Formula & Space group & System & Theory & Remark & E_f [eV] \\
\hline
La3Pd2CuIn3 & No. 157 & neutral point defect Cu_In, 27-atom cell, chemical potentials of the pure elements & HSE & doubtful: it includes the strain energy of another functional's geometry & 1.2 \\